Within r2SCAN+rVV10, the etch step *CoCl2 + *Cl → CoCl3(g) (the Co is an adatom, and takes Cl from the terrace) on Co(0001) with 4.8 Cl per nm² on its terrace (0.84 nm² cell) (remark: not checked against measurements; the open-shell product is less sure) is found to have an overall reaction energy to the desorbed products of 3.92 eV and a product desorption energy of 4.07 eV. Within rev-vdW-DF2, the dissociation of adsorbed Al(CH3CH(CH2)CH3)(acac) into adsorbed Al(CH3CH(CH2)CH3) and adsorbed acac on the Al/Sc-terminated Al3Sc(111) surface (acac: acetylacetonate) (remark: this method puts whole depositions too far uphill) is found to have a ΔE_rxn (species adsorbed separately) of 0.13 eV.